Crystal; Space group; Case; Functional; Calculated band gap Eg [eV]; measured
S; Cmcm; at 3 GPa; HSE06+D3; 1.59; S (Fddd) at ambient pressure: band gap 2.5 eV